Calculated properties

| Formula | System | Theory | Remark | Result |
|---|---|---|---|---|
| P42/nmc-phase Hf₀.₅Zr₀.₅O₂ with 6.25% La cation substitution, charge-compensated by vacancies on 1.56% of O sites, plus uncompensated vacancies on another 1.56% of O sites | fully relaxed, single Hf₁₅Zr₁₅La₂O₆₂ SQS | r2SCAN+rVV10 | this method missed its lab check; the tetragonal cell is distorted, and is tetragonal only on average; the cell is held, and may deform if free; linear only in small fields; functionals disagree widely | mean static dielectric constant at fixed strain 129.8; lowest eigenvalue of the clamped static dielectric tensor 21.8; median principal value of the static relative permittivity tensor, constant strain 58.0; largest eigenvalue of the static dielectric tensor at fixed strain 309.8 |
| aluminum on the indium site near the interface of a-HfO₂ on a-In₃GaZn₂O₈ | within non-crystalline In₃GaZn₂O₈, 3.3 Å from interface no. 1 | r2SCAN | one site in one model; shallow levels aren't counted | thermodynamically stable charge state for all Fermi levels in the gap of amorphous In₃GaZn₂O₈ 0.00 e |
| a-HfO₂ | reaction Hf-O + H2 → Hf-H + H-O of one molecule with one Hf-O bond, one typical reaction site, bond length 2.17 Å, first shell of the attacked Hf: 7 O, of the leaving O: 4 Hf at 101°, 106° and 130° to the bond | r2SCAN+rVV10 | a learned potential made the glass; other bonds change too; the attacked bond doesn't fully break | zero-point contribution to the energy of reaction (referenced to the isolated molecule and pristine glass) 0.25 eV |
| amorphous SiO₂ surface with an OH density of 4.1 nm⁻² | reaction O-H* + SiH4 → O-SiH3* + H2 (first ligand exchange), surface cell area 1.45 nm² | transition-state theory on HSE06-D3(BJ)//r2SCAN+rVV10 | r2SCAN+rVV10 missed its lab check on barriers; one patch of a glass that a learned potential made | log10 of the rate coefficient in s⁻¹ for crossing the barrier out of the adsorbed state at 300 °C -2.1; log10 of the rate coefficient in s⁻¹ for crossing the barrier out of the adsorbed state at 400 °C -0.2 |